{"compound": "C on O's site near the interface of amorphous HfO2 on amorphous InGa3Zn2O8", "system": "6.8 Å into the amorphous InGa3Zn2O8 from interface 2", "method": "HSE06", "remark": "one site in one model; shallow levels aren't counted; the defect moves or rebonds away from this site", "charge state stable throughout the band gap of amorphous InGa3Zn2O8 [e]": 6}